Calculated properties

compound; case; method; remark; result
α-cristobalite SiO2(101) with 4.9 single silanols per nm²; "reaction O-Si(OMe)3* + H2O → O-Si(OH)(OMe)2* + MeOH (co-reactant's ligand exchange; following O-H* + Si(OMe)4 → O-Si(OMe)3* + MeOH; the grafted Si is bonded to one O of the surface), 1.63 nm² cell"; RPBE//r2SCAN+rVV10; not checked against measurements; "reactant adsorption energy (negative if bound) -0.38 eV; overall reaction energy ΔE (isolated reactants → isolated products) 0.00 eV; reaction energy from separated reactants to separated products at the most favorable site found -0.06 eV; reaction energy ΔE from non-interacting reactants to adsorbed products, desorption not included -0.02 eV; desorption energy of the gaseous byproduct 0.03 eV"
Ge(100)-(2×1) with 0.5 ML OH and 0.5 ML H, one of each per dimer, every OH on the same side of the dimer row; reaction O-H* + AlMe2(OiPr) → O-AlMe(OiPr)* + CH4 (first ligand exchange), 1.28 nm² cell; ωB97M-V//r2SCAN+rVV10 with a CCSD(T) cluster correction; not checked against measurements; "adsorption energy before reaction (negative if bound) -1.96 eV; reaction energy ΔE, separated reactants → separated products -2.11 eV; product-complex energy relative to the separated reactants (products adsorbed, not yet desorbed) -2.30 eV; desorption energy E_des (gaseous product) 0.18 eV"